DFT results

| crystal | system | functional | remark | isotropic ¹⁷⁷Hf hyperfine coupling a [MHz] | axial ¹⁷⁷Hf hyperfine coupling b (A∥ = a + 2b) [MHz] |
|---|---|---|---|---|---|
| baddeleyite-type HfO2 | In–C complex (In_Hf–C_O), charge 0, spin 1/2, on the O site with 3 Hf at a mean 2.08 Å, about C1 symmetry, nucleus: Hf with 7 O at 2.04 to 2.26 Å, 3.02 Å from the atom with the most spin | PBEsol on HSE06 geometries | the isotropic part lacks core polarization | 33.7 | 2.29 |